First-principles data

Compound  Space group  Case  Theory  Mean atomic volume [Å³/atom]
BiPrTe2Cl2  P4mm  -0.5% uniaxial deformation along [110]  PBE+D3(BJ)  27.2
Sn4SiGe3  Pm  -  PBEsol  28.6
CsCl-type AlIr  -  external pressure of 3 GPa  LDA  13.0
HgB2TiO6  R-3  -  PBE  10.9
Mn3LuB4O12  R32  -  PBE+U  10.3
gallium antimonide  P4/mmm  -  SCAN  23.2
IrPtCuAl3  Pmmm  -  PBEsol  16.1
Co3Pt3Fe2  P4mm  (001)-plane biaxial strain: +2.4%  MACE-MPA-0 (machine-learned potential)  13.4